[r2SCAN+U] BaZnCrF7 (P21/c): shortest Cr–F distance = 1.87 Å, shortest Zn–F distance = 1.91 Å, shortest Ba–F distance = 2.62 Å
[DFT (r2SCAN)] orthorhombic Ag1 Au6 Sn1 (Amm2): shortest Ag–Au distance = 2.87 Å, distance between nearest gold atoms = 2.89 Å, shortest Au–Sn distance = 2.91 Å
[DFT (r2SCAN)] antiperovskite Li3HTe: shortest Li–H distance = 2.10 Å, shortest Li–Te distance = 2.97 Å
[DFT (r2SCAN)] Mg3Cu4Zn2 (C2/m): shortest Cu–Zn distance = 2.45 Å, shortest Mg–Cu distance = 2.88 Å
[DFT (r2SCAN)] orthorhombic Ca1 Ga4 Rh1 (Pmma): shortest Rh–Ga distance = 2.37 Å, shortest Ca–Rh distance = 2.94 Å
[r2SCAN+rVV10] monoclinic C4H11NO3S (P21/c): shortest H–N distance = 1.03 Å, shortest C–H distance = 1.09 Å, shortest O–S distance = 1.46 Å
[DFT (r2SCAN)] monoclinic Cd1 O7 P2 Tl2 (C2/c): shortest P–O distance = 1.51 Å, shortest Cd–O distance = 2.28 Å, shortest Tl–O distance = 2.72 Å
[r2SCAN+rVV10] monoclinic Br6 K2 Na1 Rh1 (P21/c): shortest Rh–Br distance = 2.50 Å, shortest Na–Br distance = 2.88 Å, shortest K–Br distance = 3.22 Å
[r2SCAN+rVV10] triclinic C14H4N4F6 (P-1): shortest C–H distance = 1.08 Å, shortest C–F distance = 1.33 Å, shortest C–N distance = 1.33 Å, distance between nearest carbon atoms = 1.36 Å
[r2SCAN+rVV10] monoclinic Cs1 P2 S4 Sc1 Se3 (C2): shortest P–S distance = 2.02 Å, shortest P–Se distance = 2.19 Å, shortest Sc–S distance = 2.60 Å, shortest Cs–S distance = 3.64 Å
[r2SCAN+rVV10] triclinic C4H12F3FeN2O4S (P-1): shortest N–H distance = 1.03 Å, shortest H–C distance = 1.08 Å, shortest O–S distance = 1.46 Å, shortest H–F distance = 1.86 Å, shortest Fe–F distance = 1.89 Å
[DFT (r2SCAN)] orthorhombic As1 Dy1 Pd1 (Pnma): shortest Pd–As distance = 2.61 Å, shortest Dy–As distance = 2.90 Å
[DFT (r2SCAN)] hexagonal Co3 La1 Zn2 (P6/mmm): shortest Co–Zn distance = 2.54 Å, shortest La–Zn distance = 2.96 Å
[DFT (r2SCAN)] monoclinic Ge1 La1 Zn11 (C2/m): distance between nearest zinc atoms = 2.50 Å, shortest Zn–Ge distance = 2.65 Å, shortest La–Zn distance = 3.20 Å
[DFT (r2SCAN)] orthorhombic Ir1 Ni1 Zr2 (Pmn21): shortest Zr–Ni distance = 2.63 Å, shortest Ni–Ir distance = 2.72 Å, shortest Zr–Ir distance = 2.72 Å
[r2SCAN+rVV10] rhombohedral Ba8 I4 N3 P1 (R-3m): shortest Ba–N distance = 2.83 Å, shortest Ba–P distance = 3.06 Å, shortest Ba–I distance = 3.52 Å
[DFT (r2SCAN)] monoclinic Cu1 Ta2 Te4 (Pm): shortest Cu–Te distance = 2.58 Å, shortest Ta–Te distance = 2.73 Å
[r2SCAN+rVV10] Sr(OH)Br·4H2O (P-1): shortest O–H distance = 0.97 Å, shortest H–Br distance = 2.32 Å, shortest Sr–O distance = 2.56 Å
[DFT (r2SCAN)] tetragonal Al4 Cu1 Ir3 La2 (P-4m2): shortest Cu–Al distance = 2.47 Å, shortest Ir–Al distance = 2.47 Å, shortest La–Ir distance = 3.24 Å
[r2SCAN+U+rVV10] monoclinic Cl6 Hg1 K1 Ni1 (C2): shortest Ni–Cl distance = 2.33 Å, shortest Hg–Cl distance = 2.52 Å, shortest K–Cl distance = 3.06 Å
[DFT (r2SCAN)] tetragonal Ge3 Pt4 Sr2 Ti1 (P-4m2): shortest Pt–Ge distance = 2.49 Å, shortest Ti–Pt distance = 2.58 Å, shortest Sr–Ge distance = 3.31 Å
[DFT (r2SCAN)] orthorhombic Au1 Pt2 Sr3 (Cmmm): shortest Sr–Pt distance = 3.16 Å, shortest Sr–Au distance = 3.22 Å
[DFT (r2SCAN)] Zr2Pd2CuAuIn2 (P-4m2): shortest Cu–In distance = 2.81 Å, shortest Pd–In distance = 2.81 Å, shortest Zr–Pd distance = 2.83 Å, shortest Zr–Au distance = 2.87 Å
[r2SCAN+U] orthorhombic Ce1 O8 Pu1 Y2 (Pmmm): shortest Pu–O distance = 2.15 Å, shortest Ce–O distance = 2.32 Å, shortest Y–O distance = 2.32 Å
[r2SCAN+rVV10] monoclinic C12H9EuN2O8 (Cc): shortest H–O distance = 0.98 Å, shortest H–C distance = 1.08 Å, shortest C–O distance = 1.25 Å, shortest N–C distance = 1.33 Å, shortest Eu–O distance = 2.35 Å
[r2SCAN+rVV10] monoclinic Br1 Cl2 Li1 Sr1 (P21/m): shortest Li–Cl distance = 2.45 Å, shortest Li–Br distance = 2.61 Å, shortest Sr–Cl distance = 2.91 Å
[DFT (r2SCAN)] VMn4Ni15 (P4/mmm): distance between nearest nickel atoms = 2.46 Å, shortest V–Ni distance = 2.46 Å, shortest Mn–Ni distance = 2.49 Å
[r2SCAN+rVV10] rhombohedral Ce3 Pu1 S8 Tl3 (R-3m): shortest Pu–S distance = 2.77 Å, shortest Ce–S distance = 2.82 Å, shortest Tl–S distance = 3.23 Å
[DFT (r2SCAN)] SrPdPtGa5 (Imm2): shortest Pd–Ga distance = 2.39 Å, shortest Pt–Ga distance = 2.42 Å, shortest Sr–Pt distance = 3.35 Å
[r2SCAN+rVV10] CsAuSe2 (P4/mbm): shortest Au–Se distance = 2.49 Å, shortest Cs–Se distance = 3.68 Å
[DFT (r2SCAN)] cubic Nb6 Ta1 Zn1 (Pm-3): distance between nearest niobium atoms = 2.60 Å, shortest Ta–Nb distance = 2.91 Å, shortest Nb–Zn distance = 2.92 Å
[DFT (r2SCAN)] tetragonal B4 Co4 Sc1 (P42/nmc): distance between nearest boron atoms = 1.74 Å, shortest Co–B distance = 2.01 Å, shortest Sc–Co distance = 2.74 Å